{"compound": "ferroelectric Pca2_1 ZrO2(001) film sandwiched between W(110) electrodes under short-circuit conditions", "system": "8 cation planes thick, bcc W strained to fit the film, abrupt single-domain model, polarization counted from cubic fluorite, with 1/2 H added for each outermost cation at its top interface, polarized away from the top interface, planes counted from the interface that the polarization points away from", "method": "r²SCAN+rVV10", "remark": "not checked against measurements", "DOS(E_F) of cation plane 7 [per eV per cation]": 0.0084, "DOS(E_F) of cation plane 8 [per eV per cation]": 0.21}
{"compound": "tetragonal P4mm PbTiO3 (001) grown on a SrO-terminated SrRuO3(001) bottom electrode and capped with an Ir(001) top electrode, in short circuit", "system": "17 cation planes with TiO2 terminal layers, cubic perovskite SrRuO3 plus fcc Ir taking the film's in-plane lattice constant, abrupt single-domain, P down, numbering from the interface with negative polarization bound charge", "method": "r²SCAN+rVV10", "remark": "not checked against measurements", "DOS(E_F) of cation plane 7 [per eV per cation]": 0.00012, "DOS(E_F) of cation plane 8 [per eV per cation]": 0.00011, "DOS(E_F) of cation plane 9 [per eV per cation]": 0.0054, "DOS(E_F) of cation plane 10 [per eV per cation]": 0.00076, "DOS(E_F) of cation plane 11 [per eV per cation]": 0.074, "DOS(E_F) of cation plane 12 [per eV per cation]": 0.0026}
{"compound": "a shorted capacitor of tetragonal (P4mm) KNbO3 (001) between Ni-ended NiAl(001) electrodes", "system": "16 cation planes thick, ending in NbO2 below and KO above, CsCl-type NiAl strained to fit the film, abrupt single-domain model, polarized toward the top interface, reached by spontaneous reversal from the opposite polarity, planes counted from the interface that the polarization points away from", "method": "r²SCAN+rVV10", "remark": "not checked against measurements", "DOS(E_F) of cation plane 7 [per eV per cation]": 0.00061, "DOS(E_F) of cation plane 8 [per eV per cation]": 1.4e-05, "DOS(E_F) of cation plane 9 [per eV per cation]": 0.0010, "DOS(E_F) of cation plane 10 [per eV per cation]": 2.8e-05, "DOS(E_F) of cation plane 11 [per eV per cation]": 0.0024, "DOS(E_F) of cation plane 12 [per eV per cation]": 8.3e-05}
{"compound": "ferroelectric Pca2_1 ZrO2(001) film sandwiched between Mo(110) electrodes under short-circuit conditions", "system": "8 cation planes thick, bcc Mo strained to fit the film, abrupt single-domain model, polarization counted from cubic fluorite, with 1 O removed for each outermost cation at its top interface, polarized toward the top interface, planes counted from the interface that the polarization points away from", "method": "r²SCAN+rVV10", "remark": "not checked against measurements", "DOS(E_F) of cation plane 7 [per eV per cation]": 0.049, "DOS(E_F) of cation plane 8 [per eV per cation]": 0.31}
{"compound": "a shorted capacitor of wurtzite Al0.67Sc0.33N (0001) between Pt(111) electrodes", "system": "8 cation planes thick, ordered alloy with zigzag chains of the rarer cation, fcc Pt strained to fit the film, abrupt single-domain model, with Sc in place of all the outermost cations at its top interface, polarized toward the top interface, planes counted from the interface that the polarization points away from", "method": "r²SCAN+rVV10", "remark": "not checked against measurements", "DOS(E_F) of cation plane 7 [per eV per cation]": 0.0033, "DOS(E_F) of cation plane 8 [per eV per cation]": 0.023}
{"compound": "short-circuited TiN(111)/AlN(0001)/TiN(111) capacitor with a wurtzite film and Ti-terminated electrodes", "system": "8 cation planes thick, rock-salt TiN strained to fit the film, abrupt single-domain model, with 1/3 N removed for each outermost cation at its top interface, polarized toward the top interface, planes counted from the interface that the polarization points away from", "method": "r²SCAN+rVV10", "remark": "not checked against measurements", "DOS(E_F) of cation plane 7 [per eV per cation]": 0.025, "DOS(E_F) of cation plane 8 [per eV per cation]": 0.033}
{"compound": "a shorted capacitor of wurtzite Al0.67Sc0.33N (0001) between Mo(110) electrodes", "system": "8 cation planes thick, ordered alloy with zigzag chains of the rarer cation, bcc Mo strained to fit the film, abrupt single-domain model, with Ru in place of the metal of the electrode's first plane at its top interface, polarized toward the top interface, planes counted from the interface that the polarization points away from", "method": "r²SCAN+rVV10", "remark": "not checked against measurements; an electrode reconstructed", "DOS(E_F) of cation plane 7 [per eV per cation]": 0.0094, "DOS(E_F) of cation plane 8 [per eV per cation]": 0.041}
{"compound": "MFM capacitor at V = 0 (film: Pca21 Hf0.5Zr0.5O2 (001), both electrodes: TiN (111) with Ti termination)", "system": "8 cation planes thick, ordered alloy, rock-salt TiN strained to fit the film, abrupt single-domain model, polarization counted from cubic fluorite, with 1/2 H added for each outermost cation at its top interface, polarized away from the top interface, planes counted from the interface that the polarization points away from", "method": "r²SCAN+rVV10", "remark": "not checked against measurements; the film became distorted at an interface", "DOS(E_F) of cation plane 7 [per eV per cation]": 0.060, "DOS(E_F) of cation plane 8 [per eV per cation]": 0.34}
{"compound": "ferroelectric Pca2_1 Hf0.5Zr0.5O2(001) film sandwiched between V(111) electrodes under short-circuit conditions", "system": "8 cation planes thick, ordered alloy, bcc V strained to fit the film, abrupt single-domain model, polarization counted from cubic fluorite, planes counted from the interface that the polarization points away from", "method": "r²SCAN+rVV10", "remark": "not checked against measurements; an electrode reconstructed", "DOS(E_F) of cation plane 7 [per eV per cation]": 0.024, "DOS(E_F) of cation plane 8 [per eV per cation]": 0.24}